Calculated properties

r²SCAN gives the point defect Ce_Be in wurtzite BeO (remark: the spin is unsure) a μ_Ce in the PAW sphere at defect charge state q = +1 of 0.95 μ_B, a μ_Ce in the PAW sphere at defect charge state q = 0 of 1.51 μ_B, a μ_Ce in the PAW sphere at defect charge state q = -1 of 1.77 μ_B, a μ_Ce in the PAW sphere at defect charge state q = -2 of 1.42 μ_B and a μ_Ce in the PAW sphere at defect charge state q = -3 of 0.93 μ_B.